Q: What does r²SCAN and HSE06 give for Gd₄Zr₃O₁₂ [P1, #1] (remark: signs depend on the cell's orientation)?
A: The piezoelectric strain coefficient (d31) is 2.4 pC/N, the piezoelectric strain coefficient (d32) is -1.3 pC/N, the piezoelectric strain coefficient (d33) is -3.4 pC/N, the piezoelectric strain coefficient (d34) is 4.3 pC/N, the piezoelectric strain coefficient (d35) is 0.3 pC/N and the piezoelectric strain coefficient (d36) is -0.4 pC/N.

Task: estimate the r2SCAN meta-GGA result for Ca4BiAsO [I4mm] (remark: signs depend on the cell's orientation).
Answer: piezoelectric strain coefficient (d15) -0.5 pC/N, piezoelectric strain coefficient (d31) -1.9 pC/N and piezoelectric strain coefficient (d33) 9.0 pC/N

Task: estimate the r²SCAN+rVV10 and r²SCAN result for C₄H₂N₅O₆Rb [Pc, #7] (remark: signs depend on the cell's orientation).
Answer: piezoelectric strain coefficient (d11) 4.1 pC/N, piezoelectric strain coefficient (d12) -1.5 pC/N, piezoelectric strain coefficient (d13) -3.7 pC/N, piezoelectric strain coefficient (d15) -1.3 pC/N, piezoelectric strain coefficient (d24) 19.3 pC/N and piezoelectric strain coefficient (d26) -3.3 pC/N

Task: estimate the r²SCAN and PBEsol+U result for Sr₆Fe(CN₂)₂N₃ [P2₁2₁2, #18] (remark: signs depend on the cell's orientation).
Answer: piezoelectric strain coefficient (d14) -18.9 pC/N, piezoelectric strain coefficient (d25) -12.7 pC/N and piezoelectric strain coefficient (d36) -10.0 pC/N

Q: What does r2SCAN meta-GGA give for rhombohedral barium titanate [R3m, #160] (remark: signs depend on the cell's orientation)?
A: The piezoelectric strain coefficient (d15) is -288 pC/N, the piezoelectric strain coefficient (d22) is 81.1 pC/N, the piezoelectric strain coefficient (d31) is -5.4 pC/N and the piezoelectric strain coefficient (d33) is -12.9 pC/N.
In the lab, it shows a piezoelectric coefficient d33 of 400 pC/N (rhombohedral, single crystal, approximate, engineered-domain crystal poled along [001]c, below room temperature, strain versus E-field slope).

Q: What does r2SCAN meta-GGA give for calcium tellurite [P2₁, #4] (remark: signs depend on the cell's orientation)?
A: The piezoelectric strain coefficient (d34) is -3.7 pC/N and the piezoelectric strain coefficient (d36) is 4.5 pC/N.

Task: estimate the r2SCAN meta-GGA result for Na₂ZnSi₃O₈ [P2₁, #4] (remark: signs depend on the cell's orientation).
Answer: piezoelectric strain coefficient (d14) -2.7 pC/N, piezoelectric strain coefficient (d16) -0.4 pC/N, piezoelectric strain coefficient (d21) 1.7 pC/N, piezoelectric strain coefficient (d22) -1.5 pC/N, piezoelectric strain coefficient (d23) -1.3 pC/N and piezoelectric strain coefficient (d25) -1.8 pC/N

Task: estimate the r²SCAN and HSE06 result for AgMgP₂O₇ [C2, #5] (remark: signs depend on the cell's orientation).
Answer: piezoelectric strain coefficient (d34) 7.9 pC/N and piezoelectric strain coefficient (d36) 1.5 pC/N

Q: What does r²SCAN+rVV10 and r²SCAN give for Zn₃In₂Se₆ [R3, #146] (remark: signs depend on the cell's orientation)?
A: The piezoelectric strain coefficient (d11) is 2.5 pC/N, the piezoelectric strain coefficient (d14) is 1.4 pC/N, the piezoelectric strain coefficient (d15) is -7.1 pC/N, the piezoelectric strain coefficient (d22) is 0.1 pC/N, the piezoelectric strain coefficient (d31) is -1.6 pC/N and the piezoelectric strain coefficient (d33) is 2.8 pC/N.

Q: What does r2SCAN meta-GGA give for YCuZnAs2 [P3m1] (remark: signs depend on the cell's orientation)?
A: The piezoelectric strain coefficient (d15) is 26.1 pC/N, the piezoelectric strain coefficient (d22) is -0.4 pC/N, the piezoelectric strain coefficient (d31) is -0.1 pC/N and the piezoelectric strain coefficient (d33) is -0.3 pC/N.

Q: What does r2SCAN meta-GGA give for WO₂(TeO₃) [Cc, #9] (remark: signs depend on the cell's orientation)?
A: The piezoelectric strain coefficient (d11) is 71.0 pC/N, the piezoelectric strain coefficient (d12) is -6.4 pC/N, the piezoelectric strain coefficient (d13) is -17.9 pC/N, the piezoelectric strain coefficient (d15) is 71.9 pC/N, the piezoelectric strain coefficient (d24) is 6.1 pC/N and the piezoelectric strain coefficient (d26) is 20.2 pC/N.

Task: estimate the r²SCAN+rVV10 and r²SCAN result for AuIn5Te8 [C2] (remark: signs depend on the cell's orientation).
Answer: piezoelectric strain coefficient (d34) 7.6 pC/N and piezoelectric strain coefficient (d36) -1.0 pC/N